Calculated properties

| Compound | Case | Theory | Remark | Result |
|---|---|---|---|---|
| unsupported w-ZnO(10-10) film (P6_3mc, 2 cation layers) | bare | r2SCAN+rVV10 | not checked against measurements; the film left that phase as it relaxed, and what it became depends on the search | effective coordination number in cation layer 1 (counted from the surface, mean of both faces) 3.3 |
| a free-standing (111) film of 3 cation layers cut from polar orthorhombic (Pca21) ZrO2 | polar axis c, in-plane lattice relaxed, with areas as cut, bare, faces named by its polarization as cut | r2SCAN+rVV10 | not checked against measurements; the film left that phase as it relaxed, and what it became depends on the search | effective coordination number in cation layer 1 (counted from the polarization's positive face) 6.6; effective coordination number in cation layer 2 (counted from the polarization's positive face) 7.0; effective coordination number in cation layer 3 (counted from the polarization's positive face) 6.6 |
| isolated slab with 6 metal-atom layers built from bulk P21/c Hf0.5Zr0.5O2 in the (010) orientation | Hf and Zr in alternate planes, with 1 × (3 O replaced by 2 N) on each face per 27 Å² cell | r2SCAN+rVV10 | not checked against measurements | effective coordination number in cation layer 1 (counted from the face with the higher vacuum level) 4.6; effective coordination number in cation layer 2 (counted from the face with the higher vacuum level) 6.0; effective coordination number in cation layer 3 (counted from the face with the higher vacuum level) 6.7; effective coordination number in cation layer 4 (counted from the face with the higher vacuum level) 6.7; effective coordination number in cation layer 5 (counted from the face with the higher vacuum level) 6.9; effective coordination number in cation layer 6 (counted from the face with the higher vacuum level) 4.8 |
| free-standing (010) slab of polar orthorhombic (Pca21) HfO2 with 2 cation layers | polar axis c, bare | r2SCAN+rVV10 | not checked against measurements | effective coordination number in cation layer 1 (counted from the surface, mean of both faces) 5.3 |
| a free-standing (010) film of 10 cation layers cut from β (C2/m) Ga2O3 | indexed on a 12.2 × 3.0 × 5.8 Å cell, with 4 H2O taken up on each face per 69 Å² cell | r2SCAN+rVV10 | not checked against measurements | effective coordination number in cation layer 1 (counted from the surface, mean of both faces) 4.4; effective coordination number in cation layer 2 (counted from the surface, mean of both faces) 4.9; effective coordination number in cation layer 3 (counted from the surface, mean of both faces) 4.9; effective coordination number in cation layer 4 (counted from the surface, mean of both faces) 4.9; effective coordination number in cation layer 5 (counted from the surface, mean of both faces) 4.9 |
| unsupported 6-cation-layer slab model of the (11-20) surface of α-Al2O3 (corundum, R-3c) | indexed on a 4.8 × 4.8 × 13.0 Å cell, with 4 HF taken up on each face per 36 Å² cell | r2SCAN+rVV10 | not checked against measurements | effective coordination number in cation layer 1 (counted from the surface, mean of both faces) 5.6; effective coordination number in cation layer 2 (counted from the surface, mean of both faces) 5.8; effective coordination number in cation layer 3 (counted from the surface, mean of both faces) 5.8 |
| free-standing (0001) film of 5 cation layers cut from layered hexagonal (P63/mmc) AlN | indexed on a 3.3 × 3.3 × 4.1 Å cell, bare | r2SCAN+rVV10 | not checked against measurements | effective coordination number in cation layer 1 (counted from the surface, mean of both faces) 3.9; effective coordination number in cation layer 2 (counted from the surface, mean of both faces) 4.6; effective coordination number in cation layer 3 (counted from the surface, mean of both faces) 4.7 |
| freestanding rutile-type TiO2 (P42/mnm) nanosheet with (001) faces and a thickness of 10 cation layers | 2×2 cell, with 4 NH3 taken up on each face per 84 Å² cell | r2SCAN+rVV10 | not checked against measurements | effective coordination number in cation layer 1 (counted from the surface, mean of both faces) 4.4; effective coordination number in cation layer 2 (counted from the surface, mean of both faces) 5.1; effective coordination number in cation layer 3 (counted from the surface, mean of both faces) 5.45; effective coordination number in cation layer 4 (counted from the surface, mean of both faces) 5.6; effective coordination number in cation layer 5 (counted from the surface, mean of both faces) 5.6 |